Computed values

crystal & space group & case & functional & remark & substitution energy [eV] \\
\hline
hexagonal ordered K$_2$Mg$_{0.5}$Cd$_{0.5}$Sn & P$\bar{6}$m2, no. 187 & Sr dopant on a K site (next to 4 K, 3 Mg and 4 Sn), 1 out of 16 & r2SCAN & doubtful & -0.4 \\
cubic TlLu$_3$C & Pm$\bar{3}$m, no. 221 & Cl dopant on a C site, 1 out of 8 & HSE06 & - & 0.5 \\
monoclinic Zn$_2$Cd$_3$MgSe$_6$ & Cm, no. 8 & As dopant on a Se site (site 4 of 6), 1 out of 18 & r2SCAN & - & 2.4 \\
tetragonal zinc diarsenide & P4$_3$2$_1$2, no. 96 & In dopant on a Zn site, 1 out of 16 & PBEsol & - & 0.7 \\
rhombohedral GaIn$_2$As$_3$ & R3, no. 146 & Hf dopant on an In site (site 2 of 2), 1 out of 8 & r2SCAN & - & 0.4 \\
trigonal ordered Sn$_{0.25}$Si$_{0.75}$ & P3m1, no. 156 & As dopant on a Si site (site 3 of 9), 1 out of 27 & r2SCAN & - & 0.1 \\
BaSi2 & P4332 & Na substituting for Si, 1 in 16 & vdW-DF-C09 & doubtful: it includes the strain energy of another functional's geometry & 1.3 \\
HfPdGe & P31m & Sb substituting for Ge (next to 6 Hf and 3 Pd), 1 in 9 & PBEsol & - & 0.8 \\
tetragonal Ru$_3$Nb & I4/mmm, no. 139 & Ir dopant on a Ru site (site 2 of 2), 1 out of 24 & SevenNet-l3i5 (machine-learned potential) & - & -0.7 \\
tetragonal CdFe$_2$Mn & P4/mmm, no. 123 & Mg dopant on a Mn site, 1 out of 8 & PET-OMat-S (machine-learned potential) & - & -0.3 \\
UAu2Sn & R-3m & Pb substituting for Sn, 1 in 8 & PBEsol & - & 0.6 \\
C14 Laves phase Mg$_2$Ba & - & La dopant on a Ba site, 1 out of 12 & r2SCAN+rVV10 & doubtful: it includes the strain energy of another functional's geometry & 0.1 \\